SOGGA predicts that Cr4Fe2AlGa (Pmmm) (superlattice, 1/1 stacking) has a density of states within about 0.4 eV of the Fermi level of 0.834 states/eV per atom.
HSE12s predicts that ordered TiSe0.5S0.5 (P-6m2) (superlattice, 1/1 stacking) has a density of states within about 0.4 eV of the Fermi level of 0.166 states/eV per atom.
r²SCAN predicts that Hf4GaGe (P4/nbm) (superlattice, 1/1 stacking) has a density of states within about 0.4 eV of the Fermi level of 0.658 states/eV per atom.
LAK predicts that ZrTa2NiSi4 (Pm) has a density of states within about 0.4 eV of the Fermi level of 0.323 states/eV per atom.